First-principles data

Formula, System, Theory, Remark, Nitrogen-14 hyperfine interaction tensor eigenvalue closest to zero [MHz], ¹⁴N HFC principal value A_ii (second largest in magnitude) [MHz], ¹⁴N hyperfine A-tensor eigenvalue with the largest absolute value [MHz], Core contribution to A_iso(¹⁴N) [MHz]
GaN (gallium nitride), "Fe at an interstitial site (Feᵢ), charge +2, spin 2, about Cs symmetry, nucleus: N with 4 Ga at 1.97 to 2.00 Å, 2.45 Å from the atom with the most spin, mean of 2 alike", HSE, -, 3.23, 3.48, 5.83, -0.56
beta-silicon nitride, "Ge atom occupying a Si lattice site (Ge(Si)), charge -1, spin 1/2, about Cs symmetry, nucleus: N with 2 Si at 1.65 to 1.69 Å and 1 Ge at 1.92 Å, 1.92 Å from the atom with the most spin, mean of 2 alike", HSE, this charge is never the stable one, 85.9, 86.2, 107, -5.54
AlN (aluminum nitride), "As atom occupying a N lattice site (As(N)), charge +1, spin 1/2, about C3v symmetry, nucleus: N with 4 Al at 1.88 to 1.91 Å, 3.19 Å from the atom with the most spin, mean of 3 alike", HSE, -, 2.64, 2.69, 9.54, -2.18
sinoite (disilicon dinitride oxide), "Cu atom occupying a Si lattice site (Cu(Si)), charge +1, spin 2, about C1 symmetry, nucleus: N with 2 Si at 1.74 to 1.75 Å and 1 Cu at 1.97 Å, 1.97 Å from the atom with the most spin", HSE, -, 1.34, 5.06, 29.5, -10.2